Calculated properties

crystal; symmetry; case; functional; remark; interatomic distance of the most elongated Zr-N neighbor pair at 14% applied shear strain [Å]; interatomic distance of the most elongated Zr-N neighbor pair at 17.5% applied shear strain [Å]; interatomic distance of the most elongated Zr-N neighbor pair at 21% applied shear strain [Å]; interatomic distance of the most elongated Zr-N neighbor pair at 24.5% applied shear strain [Å]
ZrN; Fm-3m; under a constant hydrostatic pressure of 4 GPa, in shear on (110) along [1-10], other stresses relaxed, stress and strain counted from the hydrostatic state; DFT-r2SCAN; past the first instability in r2SCAN; 2.483; 2.545; 2.610; 2.678